DFT results

[optB88-vdW//rev-vdW-DF2] the reaction (CH3)2NNH2* → CH3N(CH2)NH2* + H* on Ru(0001) precovered with 5.9 Cl per nm², 1.02 nm² cell (remark: the same calculation in rev-vdW-DF2 missed its lab check on clean surfaces' barriers): energy barrier for the surface reaction from the adsorbed initial state = 0.57 eV, coverage-induced shift of the transition-state energy from its clean-surface value, both relative to the gas phase = 0.16 eV
[rev-vdW-DF2] reaction Rh(hfac)(CO)2* → Rh(CO)2* + hfac* on Rh(111) precovered with 2.5 I per nm², 1.57 nm² cell, hfac: hexafluoroacetylacetonate (remark: this method missed its lab check on clean surfaces' barriers; the barrier may be too high, as the path starts above the reactants' lowest state): energy barrier for the surface reaction from the adsorbed initial state = 1.06 eV, transition-state level on the energy profile, with the gas-phase reactant as zero = -2.22 eV